DFT (PBEsol) run on PtPd2Ni3Si3 (0 1 0) surface (Amm2, No. 38), slab thickness = 21.0 Å finished: work function = 4.8 eV
DFT (PBEsol) run on TiMo2RuN2 (1 0 0) surface (Imm2, No. 44), slab thickness = 6.3 Å finished: work function = 4.1 eV
DFT (PBE) run on HfWC (P3m1), (11-20) surface, 4.7 Å film finished: work function = 3.5 eV
DFT (PBE) run on TiCuAl2 (1 0 0) surface (Imm2, No. 44), slab thickness = 8.2 Å finished: work function = 3.8 eV
optB88-vdW run on TaWS4 (Cm), sheet, 2 layers finished: work function = 6.1 eV
DFT (PBEsol) run on titanium monoaluminide (TiAl), (110) film, parent-cubic {100} orientation, with a thickness of about 8 Å finished: work function = 4.1 eV
DFT (PBEsol) run on rock-salt columbium carbide (0 0 1) surface, slab thickness = 9.0 Å finished: work function = 3.7 eV [expt.: NbC (Fm-3m): work function = 3.8 eV]
PBE+D3(BJ) run on NiClI (R3m, No. 160), sheet, 3 ML (remark: doubtful) finished: work function = 4.7 eV